BaRh$_{2}$Sb (R$\bar{3}$m); r2SCAN+rVV10; Re ε$_{r}$ at 633 nm wavelength -0.52; imaginary part of the dielectric function at 633 nm 13